Calculated properties

ScSe2, Zr substituting for Sc in a sheet, 1 in 12
functional: r²SCAN
energy of substitution: 0.69 eV

CoAl3 [Cmcm], neutral B interstitial defect, in the aluminum-rich limit, using a cell of 24 atoms
functional: r²SCAN
formation enthalpy: 2.36 eV

BaIrP [P213], Sb substituting for P, 1 in 16
functional: DFT-LDA
density of states within about 0.4 eV of the Fermi energy: 0.306 states/eV per atom

InGa4AsSb4 [Imm2], (100) surface plane, 4.3 Å thick film
functional: BEEF-vdW
remark: doubtful: it includes the strain energy of another functional's geometry
specific surface energy: 0.38 J/m2

NbVMo3 [C2/c], Fe incorporated on the Mo sublattice (next to 7 Mo, 6 Nb and 1 V), on 1 of 18 sublattice sites
functional: r²SCAN
density of states within about 0.4 eV of the Fermi energy: 0.601 states/eV per atom

Ag6Cu [R-3], (11-20) surface plane, 3.7 Å thick film
functional: MACE-MPA-0 (machine-learned potential)
specific surface energy: 0.87 J/m2

Na5HCl4 [R-3m], (11-20) surface, 7.8 Å film
functional: r²SCAN
E_vac − E_CBM: 1.25 eV

Mn2Pd7Sn3 [I4/mmm], neutral Mn-on-Sn antisite (8-fold site), simulation box of 24 atoms
functional: HSE
density of states within about 0.4 eV of the Fermi energy: 0.322 states/eV per atom
spin polarisation near the Fermi level: -3.37 %
total magnetic moment per cell: 23.33 μB
highest spin magnetic moment among all atomic sites: 4.516 μB

B8 BaO, (11-20) surface plane, 11.2 Å thick film
functional: r²SCAN+rVV10
E_vac − E_CBM: 0.70 eV
experiment: BaO (Fm-3m): electron affinity = 1 eV (single crystal, approximate value, optical)

USb2O6 [C2/m], two-dimensional crystal, 2-layer stack
functional: HSE06+D3(BJ)
calculated minimum direct band gap: 3.123 eV
harmonic mean of the directional hole effective masses: 1.369 m_e

Ta6NbCo6 [R-3m], (10-11) surface plane, 4.2 Å thick film
functional: r²SCAN
remark: doubtful
work function: 4.22 eV

Ta6Ga5 [P6_3/mmc], neutral Ga vacancy (next to 8 Ta), simulation box of 44 atoms
functional: GGA-PBEsol
density of states within about 0.4 eV of the Fermi energy: 0.466 states/eV per atom

Y2Ir4RhB4 [Fmmm]
functional: GGA-PBEsol
formation enthalpy: -0.75 eV/atom

HfSeHBr [R3m], two-dimensional crystal, 3-layer stack
functional: HSE06+D3(BJ)
remark: doubtful
me*: 0.38 m_e

MoInO4 [Cmmm]
functional: PET-OMat-S (machine-learned potential)
frequency of the lowest Γ-point optical mode (negative values denote imaginary frequencies): 100.8 1/cm

Co5CuAl6 [Cmmm], (010) surface plane, 12.1 Å thick film
functional: r²SCAN
remark: doubtful
work function: 4.73 eV

MgPd5Al4 [P4/mmm], (110) surface plane, 6.4 Å thick film
functional: rev-vdW-DF2
remark: doubtful: it includes the strain energy of another functional's geometry
specific surface energy: 1.38 J/m2

SrPtAu11 [P-1], Ni incorporated on the Au sublattice (next to 11 Au, 1 Pt and 1 Sr), on 1 of 22 sublattice sites
functional: r²SCAN
density of states within about 0.4 eV of the Fermi energy: 0.369 states/eV per atom

La3Ni2Ge2 [Immm], (100) surface plane, 6.4 Å thick film
functional: PET-OMat-S (machine-learned potential)
specific surface energy: 0.97 J/m2

Ca4AuAg2 [R-3m], Pt incorporated on the Ag sublattice, on 1 of 8 sublattice sites
functional: SCAN+rVV10
density of states within about 0.4 eV of the Fermi energy: 0.634 states/eV per atom

BaCa2Au2 [Cmc2_1], La incorporated on the Ba sublattice, on 1 of 6 sublattice sites
functional: r²SCAN
density of states within about 0.4 eV of the Fermi energy: 0.702 states/eV per atom

WTaAs3 [C2/m], (100) surface plane, 5.5 Å thick film
functional: PET-MAD-S 1.6 (machine-learned potential)
specific surface energy: 0.74 J/m2

LaZnGa3 [I4mm]
functional: GGA-PBEsol
density of states within about 0.4 eV of the Fermi energy: 0.270 states/eV per atom

CaPd3Bi [Imma]
functional: OFR2
density of states within about 0.4 eV of the Fermi energy: 0.481 states/eV per atom

TiPd2 [I4/mmm], In incorporated on the Pd sublattice, on 1 of 18 sublattice sites
functional: r²SCAN+rVV10+SOC
energy of substitution: -0.24 eV

Sc5Fe2Cu [Fmmm]
functional: HSE
density of states within about 0.4 eV of the Fermi energy: 0.788 states/eV per atom

GaAl6P3As4 [P-1], neutral Al vacancy (next to 3 As and 3 P), simulation box of 28 atoms
functional: v2-sregTM
density of states within about 0.4 eV of the Fermi energy: 0.414 states/eV per atom

ferruccite (NaBF4) [Cmcm], (100) surface plane, 10.2 Å thick film
functional: DFT-LDA
remark: doubtful: it includes the strain energy of another functional's geometry
specific surface energy: 0.19 J/m2

CdTe [Pnma], (001) surface plane, 15.3 Å thick film
functional: HSE
calculated minimum direct band gap: 1.912 eV
experiment: bulk CdTe (zinc blende, F-43m): band gap = 1.5 eV

AlN [F-43m], Zn incorporated on the Al sublattice, on 1 of 27 sublattice sites
functional: DFT-LDA
remark: doubtful: it includes the strain energy of another functional's geometry
energy of substitution: 4.64 eV

UFe2CSi [Cmcm], (100) surface, 7.3 Å film
functional: DFT-LDA
remark: doubtful: it includes the strain energy of another functional's geometry
specific surface energy: 2.98 J/m2

CuIn2Se3Cl [Cm], (010) surface plane, 10.2 Å thick film
functional: r²SCAN
ionisation energy: 5.49 eV